DFT results

- monoclinic HfO2 (space group P21/c, #14), C in an interstitial position, total magnetization (μB): 0 for q = +4, 1 for q = +3, metastable minimum for q = +4: HISS (remark: one charge is never the lowest (negative U); such values missed their lab check) FWHM at 0 K of the luminescence from electron capture by a centre of charge +4 0.56 eV
- 4H-SiC (space group P63mc, #186), Pd-for-Si substitution, hexagonal Si site, spin moment 2 μB in charge state 0 and 3 μB in charge state -1: DD-r2SCAN (remark: such values missed their lab check) FWHM at 0 K of the luminescence from electron capture by a centre of charge 0 0.37 eV, PL FWHM (0 K, hole capture, initial charge -1) 0.35 eV
- beta-Si3N4 (space group P63/m), C on N's site, on the N site with 3 Si neighbours at a mean 1.74 Å, net spin 1 μB at charge 0 and 0 μB at charge -1, in a metastable form at charge 0: HSE06 (remark: such values missed their lab check) FWHM at 0 K of the luminescence from electron capture by a centre of charge 0 0.64 eV, PL FWHM (0 K, hole capture, initial charge -1) 0.62 eV
- wurtzite GaN, N vacancy defect neighboring a Sn-for-Ga substitution, total magnetization (μB): 0 for q = +2, 1 for q = +1: HISS (remark: such values missed their lab check) PL FWHM (0 K, hole capture, initial charge +1) 0.41 eV
- wurtzite AlN, Al vacancy defect neighboring a Be-for-Al substitution, total magnetization (μB): 0 for q = -2, 1 for q = -3: HSE06 (remark: the spin is unsure; may be a broken-symmetry spin state; the pair isn't bound at some charges; such values missed their lab check) FWHM at 0 K of the luminescence from electron capture by a centre of charge -2 0.55 eV, PL FWHM (0 K, hole capture, initial charge -3) 0.46 eV
- monoclinic Ga2O3, Ga vacancy defect, on Ga bonded to 4 O at 1.84 Å on average, magnetization 1 μB per cell at charge 0 and 2 μB per cell at charge -1, not the lowest-energy form at charge 0: DD-r2SCAN (remark: one charge is never the lowest (negative U); may be a broken-symmetry spin state; the host also self-traps holes; such values missed their lab check) PL FWHM (0 K, hole capture, initial charge -1) 0.47 eV
- Si-I, Be in an interstitial position, total magnetization (μB): 1 for q = +1, 0 for q = 0, metastable minimum for q = 0: HISS (remark: such values missed their lab check) FWHM at 0 K of the luminescence from electron capture by a centre of charge +1 0.08 eV, PL FWHM (0 K, hole capture, initial charge 0) 0.09 eV
- low quartz (SiO2), H in an interstitial position neighboring a Mg-for-Si substitution, total magnetization (μB): 1 for q = +2, 0 for q = +1: DD-r2SCAN (remark: it has rearranged away from the named sites; the same atoms are lower as another defect; such values missed their lab check) FWHM at 0 K of the luminescence from electron capture by a centre of charge +2 0.73 eV
- baddeleyite (ZrO2), Te-for-O substitution, on O bonded to 3 Zr at 2.09 Å on average, magnetization 0 μB per cell at charge +2 and 1 μB per cell at charge +1, not the lowest-energy form at charge +1: DD-r2SCAN (remark: it has rearranged away from the named sites; one charge is never the lowest (negative U); the host also self-traps holes; such values missed their lab check) PL FWHM (0 K, hole capture, initial charge +1) 0.51 eV
- hexagonal La2O3 (space group P-3m1), Mn on La's site, net spin 2 μB at charge +4 and 1 μB at charge +3: HISS (remark: the spin is unsure; may be a broken-symmetry spin state; such values missed their lab check) FWHM at 0 K of the luminescence from electron capture by a centre of charge +4 0.47 eV
- sapphire (Al2O3), C in an interstitial position, total magnetization (μB): 1 for q = +3, 0 for q = +2: HISS (remark: the same atoms are lower as another defect; such values missed their lab check) FWHM at 0 K of the luminescence from electron capture by a centre of charge +3 0.72 eV